First-principles data

Formula, Method, Remark, Energy of the substitutional Li above the most stable state of Li there [eV], Energy of the pair of substitutional Li and a vacancy on Rh sites above the most stable state of Li there [eV], Energy of the Li interstitial or interstitialcy above the most stable state of Li there [eV]
Li diffusion in bulk Rh, DFT (PBEsol), the same calculation in r2SCAN missed its lab check, 0.00, 2.03, 3.23